{"formula": "AlB2", "sg": "P6/mmm", "case": "Ga substituting for B, 1 in 48", "xc": "PET-MAD-S 1.6 (machine-learned potential)", "substitutional energy [eV]": 3.61}
{"formula": "CuZr4Mg", "sg": "#123", "case": "point defect Al_Mg, 1 out of 4", "xc": "DFT-PBEsol", "substitutional energy [eV]": -0.60}
{"formula": "D022 titanium trialuminide", "xc": "DFT-r2SCAN", "a [Å]": 3.821, "c-axis length [Å]": 8.578, "experiment": "a = 3.85, c = 8.59 Å (D0_22)"}
{"formula": "GeSi13", "sg": "#160", "xc": "B3LYP", "theoretical max. energy gap near E_F [eV]": 1.816, "theoretical energy gap between occupied and unoccupied states [eV]": 1.816}